Simulation summary

| formula | space group | system | functional | remark | ²⁷Al Fermi contact coupling A_iso [MHz] | ²⁷Al dipolar hyperfine coupling b (A∥ = a_iso + 2b) [MHz] |
|---|---|---|---|---|---|---|
| wurtzite AlN | - | substitutional iron impurity at the aluminum site (Fe_Al), charge 0, spin 5/2, about C3v symmetry, nucleus: Al with 4 N at 1.88 to 1.90 Å, 3.09 Å from the atom with the most spin, mean of 3 alike | HSE06 | the isotropic part lacks core polarization | 1.66 | 0.69 |
| α-Al2O3 | R-3c | Ca on Al's site next to Zr on Al's site, charge -1, spin 1/2, about C3 symmetry, nucleus: Al with 6 O at 1.81 to 2.00 Å, 2.89 Å from the atom with the most spin, mean of 3 alike | DD-PBE0 on HSE06 geometries | the isotropic part lacks core polarization | 5.62 | 0.52 |